{"compound": "isolated neutral B–Zr diatomic system", "system": "lowest electronic state found, relative to the separate atoms", "method": "scalar-relativistic ωB97M-V", "remark": "not checked against measurements", "E_int at R = 0.4 Å [eV]": 848.7, "E_int at R = 0.45 Å [eV]": 614.4, "E_int at R = 0.5 Å [eV]": 455.7, "E_int at R = 0.6 Å [eV]": 266.1, "E_int at R = 0.7 Å [eV]": 162.0, "E_int at R = 0.8 Å [eV]": 98.54}